Simulation summary

| Compound | System | Functional | Remark | Result |
|---|---|---|---|---|
| porous methylated silica glass (SiCOH) containing two CH3 groups per three Si (modeled by Si27C18O45H54) | reaction Si-O + CH3OH → Si-OCH3 + H-O of one molecule with one Si-O bond, at one 1.62 Å bond picked as typical, with the attacked Si bonded to 3 O and 1 C, and the leaving O to 2 Si at an angle of 150° to the bond, in the product | r2SCAN+rVV10 | the glass is a bond-switching model | separation between the Si under attack and the departing O 3.31 angstrom; Si–O_mol distance at the attacked Si 1.65 angstrom; d(O_molecule–H_transferred) 1.60 angstrom; O···H distance (leaving atom to transferred atom) 0.98 angstrom |
| BPSG oxide with atomic ratios B/Si = 3/14 and P/Si = 2/14 (simulation cell Si28B6P4O75) | reaction Si-O + HCl → Si-Cl + H-O of one molecule with one Si-O bond, at one 1.6 Å bond picked for a low product, with the attacked Si bonded to 4 O, and the leaving O to 1 B and 1 Si at an angle of 140° to the bond, at the transition state | r2SCAN+rVV10 | the glass is a bond-switching model | separation between the Si under attack and the departing O 1.87 angstrom; Si–Cl_mol distance at the attacked Si 2.46 angstrom; d(Cl_molecule–H_transferred) 1.88 angstrom; O···H distance (leaving atom to transferred atom) 1.01 angstrom |
| La2Si2O7 glass | reaction Si-O + CH3OH → Si-OCH3 + H-O of one molecule with one Si-O bond, at one 1.66 Å bond picked as typical, with the attacked Si bonded to 4 O, and the leaving O to 2 Si at an angle of 118° to the bond, in the product | r2SCAN+rVV10 | a learned potential made the glass; other bonds change too | separation between the Si under attack and the departing O 3.60 angstrom; Si–O_mol distance at the attacked Si 1.67 angstrom; d(O_molecule–H_transferred) 1.57 angstrom; O···H distance (leaving atom to transferred atom) 1.00 angstrom |